{"compound": "Se8S", "space_group": "P2/c", "system": "(011)-oriented surface", "method": "r2SCAN+rVV10", "surface energy γ [J m-2]": 0.17}
{"compound": "SiI2 (silicon diiodide)", "space_group": "R-3m", "method": "r2SCAN+D4", "formation energy [eV per atom]": -0.03}
{"compound": "NbV3O10", "space_group": "P2_1", "method": "r2SCAN+U", "incompressibility [GPa]": 31}
{"compound": "CsPbP", "space_group": "P6_3mc", "system": "temperature: 600, bands: hse06, carriers: holes, doping: 19", "method": "phonons at Γ and the response to a field (r2SCAN+rVV10)", "relative permittivity ε_r (static, AMSET input)": 11.8, "effective polar optical phonon energy [meV]": 21}